r2SCAN run on beta-niobium hemicarbide(10-10), slab thickness = 6.2 Å finished: density of states within about 0.2 eV of the Fermi energy = 0.496 states/eV per atom
PBEsol run on trigonal PdNi(11-20) (P3m1), slab thickness = 4.0 Å finished: density of states within about 0.2 eV of the Fermi energy = 1.611 states/eV per atom, spin polarisation near the Fermi level = -64.09 %, largest atomic spin magnetic moment = 0.947 Bohr magnetons